First-principles data

Calculations on Pd1 V1 (P4/mmm) with GGA-PBEsol yield a bulk modulus of 222 GPa. Calculations on Na2 Ni1 O4 Pd1 (P2/m) (UUD spin structure) with r²SCAN yield a highest spin moment of any atom of 1.621 μB and a ΔE with respect to the FM-start solution of 1.893 meV per Ni atom.